First-principles data

oxidative reaction between the HO2⁻ ion and the Si–H bond of Si(GeH3)F2–H (model cluster for SiGe) in aqueous medium, reactants plus 3 explicit H2O, etchant conc. 1 M, multistep oxidative route by ωB97M-V/C-PCM//B3LYP-D4 (remark: this method missed its lab check; the change with temperature is unreliable; probably too high, as this functional overestimates saddles with a long O-O bond) => log10 of the Eyring rate per bond in s⁻¹ (80 °C, 1 mol/L of etchant) 0.1
H3PO4-induced splitting of SiF3-N(CH3)2 (SiCN model cluster) at its Si–N bond under aqueous conditions, associative attack at 1 molar etchant, with 3 more water molecules included explicitly by ωB97M-V/C-PCM//B3LYP-D4 (remark: this method missed its lab check; the change with temperature is unreliable; another path, with a much lower barrier, may be taken instead; rough, as its top isn't a saddle; ωB97M-V's Si-N barriers are far below those from measured etch rates) => log10 of the Eyring rate per bond in s⁻¹ (80 °C, 1 mol/L of etchant) 2.5, log10 of the Eyring rate per bond in s⁻¹ (160 °C, 1 mol/L of etchant) 4.7
HOCl oxidation of the Si–H bond of the Si model cluster Si(SiH3)3–H in water, 3 extra explicit waters, c(etchant) = 1 mol/L, oxidation in one step by ωB97M-V/SMD//B3LYP-D4 (remark: this method missed its lab check; the change with temperature is unreliable; only the oxidant's O transfer was searched, and its Cl transfer may be much faster) => log10 of the Eyring rate per bond in s⁻¹ (80 °C, 1 mol/L of etchant) -9.6
aqueous-phase scission of the aluminum–nitrogen bond in AlCl2(H2O)-NHAl(OH)2(H2O) (a molecular model for AlN) by the F⁻ ion, with 3 extra explicit water molecules and 1 M etchant, route where the new group first attaches to the metal by r2SCAN-D4/SMD//B3LYP-D4 (remark: this method missed its lab check; the change with temperature is unreliable; the metal has fewer neighbors than in many solids, so may react far more easily than its film; the metal may hold too few waters; ωB97M-V's barriers on metals are below measured ones; forms with a further bridge, which can be much lower, were left out) => log10 of the Eyring rate per bond in s⁻¹ (80 °C, 1 mol/L of etchant) 5.3
Ge–Ge oxidation by H2O2(aq) in the GeH2(GeH3)-GeH3 cluster model of Ge, 1 additional explicit water molecule(s), etchant 1 mol/L, single-step oxidation by ωB97M-V/C-PCM//B3LYP-D4 (remark: this method missed its lab check; the change with temperature is unreliable; ωB97M-V's barriers for Ge and SiGe are far above those from measured etch rates) => log10 of the Eyring rate per bond in s⁻¹ (80 °C, 1 mol/L of etchant) -16.0
Si–H bond-breaking reaction of the model silicon cluster SiH2(SiH3)-H with NH2O⁻ in water, associative attack at 1 molar etchant, with 3 more water molecules included explicitly by r2SCAN-D4/SMD//B3LYP-D4 (remark: this method missed its lab check; the change with temperature is unreliable) => log10 of the Eyring rate per bond in s⁻¹ (80 °C, 1 mol/L of etchant) 3.0
reaction in water of the H2PO4⁻ anion with the silicon nitride model compound Si(NHSiH3)F2-NHSiH3 to break the Si–N bond, associative attack at 1 molar etchant, with 3 more water molecules included explicitly by LC-ωPBE-D3(BJ)/SMD//B3LYP-D4 (remark: this method missed its lab check; the change with temperature is unreliable; ωB97M-V's Si-N barriers are far below those from measured etch rates) => log10 of the Eyring rate per bond in s⁻¹ (80 °C, 1 mol/L of etchant) 5.5, log10 of the Eyring rate per bond in s⁻¹ (160 °C, 1 mol/L of etchant) 5.1
the aqueous cleavage of the Si-N bond of Si(NHSiH3)F2-NHSiH3 (a cluster model of silicon nitride) by two HF, 3 further explicit waters, etchant at 1 mol/L, its parts already together, associative path by ωB97M-V/C-PCM//B3LYP-D4 (remark: this method missed its lab check; the change with temperature is unreliable; ωB97M-V's Si-N barriers are far below those from measured etch rates) => log10 of the Eyring rate per bond in s⁻¹ (80 °C, 1 mol/L of preassociated etchant) 2.8
reaction Si(OH)3-Si(SiH3)3 + HF (Si-Si cleavage, aqueous, Si cluster model), associative attack at 1 molar etchant, with 3 more water molecules included explicitly by ωB97M-V/C-PCM//B3LYP-D4 (remark: this method missed its lab check; the change with temperature is unreliable) => log10 of the Eyring rate per bond in s⁻¹ (80 °C, 1 mol/L of etchant) 2.0
the aqueous oxidation of the Si-Si bond of Si(OH)3-SiH2F (a cluster model of silicon) by peracetic acid, 3 further explicit waters, etchant at 1 mol/L, multistep oxidation by PBE0-D3(BJ)/SMD//B3LYP-D4 (remark: this method missed its lab check; the change with temperature is unreliable; a lower path may exist) => log10 of the Eyring rate per bond in s⁻¹ (80 °C, 1 mol/L of etchant) 4.1
neutral In–P bond hydrolysis in In(OH)2(H2O)–PH2 (InP cluster model) in water, hydrolytic cleavage in neat water with 4 additional explicit waters by r2SCAN-D4/SMD//B3LYP-D4 (remark: this method missed its lab check; the change with temperature is unreliable; the metal has fewer neighbors than in many solids, so may react far more easily than its film; the metal may hold too few waters; ωB97M-V's barriers on metals are below measured ones) => log10 of the Eyring rate per bond in s⁻¹ (80 °C, in pure water) 0.3, log10 of the Eyring rate per bond in s⁻¹ (160 °C, in pure water) 1.7
Si-Cl bond cleavage in Si(SiH3)3-Cl (cluster model of halogen-etched Si) by aqueous HF2⁻, associative attack at 1 molar etchant, with 2 more water molecules included explicitly by PBE0-D3(BJ)/SMD//B3LYP-D4 (remark: this method missed its lab check; the change with temperature is unreliable; rough, as its top isn't a saddle) => log10 of the Eyring rate per bond in s⁻¹ (80 °C, 1 mol/L of etchant) 7.8